Computed values

According to DFT (PBEsol), Sc4Ag4Al3Ga (Imm2) has a bulk modulus B of 93 GPa.
At the PET-OMAD-S (machine-learned potential) level, Mg4GeSe5 (I4/m) shows a bulk modulus B of 62 GPa.
According to PET-OMAD-S (machine-learned potential), In3GaN2As2 (Amm2) has a bulk modulus B of 84 GPa.
At the DFT (PBEsol) level, K2SrPb2Se4 (C2/m) shows a bulk modulus B of 19 GPa.